First-principles data

| crystal | case | functional | remark | result |
|---|---|---|---|---|
| bare W(110) | reaction Mo(NMe2)4 → C8H23MoN4* + H* (by C-H scission; Mo(NMe2)4 = tetrakis(dimethylamido)molybdenum) at a full inhibitor layer of aniline (bound by aniline → C6H6N* + ½ H2; 2.7 per nm²), less one molecule per cell,, 1.48 nm² cell | rev-vdW-DF2//r2SCAN+rVV10 | not checked against measurements; an unconfirmed saddle | apparent activation energy relative to the separated reactants -0.19 eV; change in transition-state energy due to the inhibitor (inhibited − uninhibited, most favorable site on each) 3.63 eV |
| pristine Ru(0001) | H2O adsorbed on a full inhibitor layer of diethyl sulfide (bound by Et2S → C2H5S* + C2H5*; 2.5 per nm²), cell footprint 1.57 nm² | transition-state theory on r2SCAN+rVV10 | this method missed its lab check on layers' densities and losses; the reference surface relaxed to a lower form | Arrhenius parameter E$_a$ of molecular desorption at 250 °C 0.45 eV; log10 of the pre-exponential for desorption of the adsorbed molecule without reaction, in s⁻¹, at 250 °C 16.1; common logarithm of k$_{des}$ in s⁻¹ for the molecularly adsorbed species leaving intact at 150 °C 10.7; common logarithm of k$_{des}$ in s⁻¹ for the molecularly adsorbed species leaving intact at 250 °C 11.7; common logarithm of k$_{des}$ in s⁻¹ for the molecularly adsorbed species leaving intact at 350 °C 12.4; common logarithm of k$_{des}$ in s⁻¹ for the molecularly adsorbed species leaving intact at 450 °C 12.9 |
| amorphous HfO2 with 6.7 OH per nm² | reaction C8H11O2Si* + H* → C6H6 + C2H6O2Si* at a full inhibitor layer of trimethoxy(phenyl)silane (bound by SiPh(OMe)3 + H* → SiC8H11O2* + CH4O; 2.5 per nm²), 1.19 nm² cell | optB88-vdW//r2SCAN+rVV10 | r2SCAN+rVV10 missed its lab check on layers' densities and losses; one patch of a glass that a learned potential made; other bonds change too | barrier height 1.85 eV; reaction energy to the adsorbed products -0.36 eV; reaction energy ΔE, products fully separated 0.06 eV; desorption energy of the gaseous by-product 0.43 eV |
| bare TiN(100) slab | reaction ZrCp(NMe2)3 → Zr(C5H5)(NMe2)2* + NMe2* (ZrCp(NMe2)3 = (cyclopentadienyl)tris(dimethylamido)zirconium) at a full inhibitor layer of aniline (bound by aniline → C6H6N* + ½ H2; 4.5 per nm²), less one molecule per cell,, cell footprint 1.78 nm² | optB88-vdW//r2SCAN+rVV10 | not checked against measurements | apparent activation energy relative to the separated reactants 0.84 eV; activation barrier relative to the adsorbed state 1.88 eV; change in transition-state energy due to the inhibitor (inhibited − uninhibited, most favorable site on each) 2.27 eV; E(adsorbed products) − E(separated reactants) -0.73 eV |
| non-crystalline SiO$_2$ with an areal fluorine density of 4.1 atoms nm⁻² | reaction MoOCl4 → MoOCl3* + Cl*, cell footprint 1.45 nm² | ωB97M-V//r2SCAN+rVV10 | not checked against measurements; one patch of a glass that a learned potential made; the slab has a lower form | E(adsorbed products) − E(separated reactants) -1.02 eV |
| pristine Cu(111) | reaction [C8H17O3P]H* + HfCl4 → [C8H17O3P]HfCl3* + HCl at a full inhibitor layer of octylphosphonic acid (bound by OctPO3H2 → PC8H18O3* + ½ H2; 5.4 per nm²), less one molecule per cell,, cell footprint 1.48 nm² | rev-vdW-DF2//r2SCAN+rVV10 | not checked against measurements; the reference layer relaxed to a lower form; the top may be a constrained point on the way into the layer | apparent activation energy relative to the separated reactants 0.86 eV |